DFT results

vdW-DF2 predicts that Si5C3Ge2 (R3m, No. 160) (remark: doubtful: it includes the strain energy of another functional's geometry) has a ΔHf of 0.44 eV/atom. PET-OMat-S (machine-learned potential) gives rammelsbergite (NiAs2) (Pnnm) a ΔHf of -0.26 eV/atom. PBE+D3(BJ) predicts that AlGaB10N10As2 (P1) (remark: doubtful: it relaxed to a cell whose proportions differ from the given one's by over 8%) has a ΔHf of -0.85 eV/atom. MACE-MPA-0+D3(BJ) (machine-learned potential) predicts that AlSc3Y2La2O12 (P-4, No. 81) has a ΔHf of -3.63 eV/atom. DFT (LDA) gives Ca2SrAsBr3 (P4/mmm, No. 123) a ΔHf of -2.02 eV/atom. MACE-MPA-0 (machine-learned potential) gives Sb2S3 (Pnma) (remark: doubtful: it includes the strain energy of another functional's geometry) a ΔHf of -0.24 eV/atom. Measurements on it find a formation enthalpy of -151.4 kJ/mol (stibnite, 298.15 K). AM05 predicts that Sb3As (R3m, No. 160) has a ΔHf of 0.00 eV/atom. PET-OMAD-S (machine-learned potential) gives YAgTe2 (P-421m) a ΔHf of -0.91 eV/atom. TPSS gives MoWGe2Si2 (P4mm, No. 99) a ΔHf of -0.28 eV/atom. DFT (PBE) predicts that Sn2Sb2Se5 (Cm, No. 8) has a ΔHf of -0.30 eV/atom. In the lab, Sn2Sb2Se5 (phase not stated) shows a formation enthalpy of -338.6 kJ/mol, or -0.3899 eV/atom (298 K, EMF). LAK gives Ni2Co2AsP3 (Pmm2, No. 25) (remark: doubtful: it includes the strain energy of another functional's geometry) a ΔHf of -0.17 eV/atom. DFT (LDA) gives Sn3SeTe2 (P-3m1) (remark: doubtful: it includes the strain energy of another functional's geometry) a ΔHf of -0.34 eV/atom. DFT (r2SCAN) gives VLu2AsS8 (I-4m2, No. 119) a ΔHf of -1.14 eV/atom. PET-OMat-S (machine-learned potential) predicts that Pt6Ag5Au (I4/mmm) has a ΔHf of -0.02 eV/atom. PBE+D3(BJ) predicts that AlInO3 (Cm, No. 8) (remark: doubtful: it includes the strain energy of another functional's geometry) has a ΔHf of -2.15 eV/atom. PET-MAD-S 1.6 (machine-learned potential) predicts that CuPt-type In0.5Al0.5P has a ΔHf of -0.53 eV/atom. DFT (PBE) predicts that AlGa2InP4 (Pm, No. 6) has a ΔHf of -0.41 eV/atom. SevenNet-0+D3(BJ) (machine-learned potential) predicts that SbPO4 (P21/m, No. 11) has a ΔHf of -1.97 eV/atom. DFT (PBE) gives Nb2Ti5C3N4 (R3m, No. 160) a ΔHf of -1.22 eV/atom. PBE+SOC predicts that SnPb (Pmma, No. 51) (remark: doubtful: it includes the strain energy of another functional's geometry) has a ΔHf of 0.16 eV/atom. DFT (LDA) predicts that SiGe5 (I-4m2, No. 119) has a ΔHf of 0.01 eV/atom. PET-OMat-S (machine-learned potential) predicts that Ga2Al3PSb4 (R3m) has a ΔHf of -0.19 eV/atom. DFT (PBEsol) gives Ni3ZnO4 (Pm-3m, No. 221) (remark: not the ground state) a ΔHf of -0.71 eV/atom. SevenNet-0 (machine-learned potential) gives CrMoSi2 (P21, No. 4) a ΔHf of -0.48 eV/atom. DFT (PBE) predicts that MnP-type PdSi has a ΔHf of -0.50 eV/atom. In the lab, it shows a formation enthalpy of -57.8 kJ/mol. PBE+D3(BJ) predicts that ordered W0.5Mo0.5Se2 (Pm, No. 6) has a ΔHf of -0.62 eV/atom. DFT (PBE) predicts that CaMg2S3O12 (P63/m) has a ΔHf of -2.05 eV/atom. PET-OMat-S (machine-learned potential) predicts that Sn2Ag2Li2SbAs3 (Fmm2, No. 42) has a ΔHf of -0.19 eV/atom. DFT (LDA) predicts that IrSr3LiO6 (R-3c, No. 167) (remark: doubtful: it includes the strain energy of another functional's geometry) has a ΔHf of -2.60 eV/atom. DFT (LDA) predicts that ordered Sn0.5Si0.5O2 (Pmmm, No. 47) (remark: doubtful: it includes the strain energy of another functional's geometry) has a ΔHf of -2.32 eV/atom. PET-MAD-S 1.6 (machine-learned potential) predicts that MoNbW2Ge2Si6 (Pm, No. 6) has a ΔHf of -0.28 eV/atom. DFT (PBEsol) predicts that ordered LaBr2.5Cl0.5 (Pm, No. 6) has a ΔHf of -2.25 eV/atom.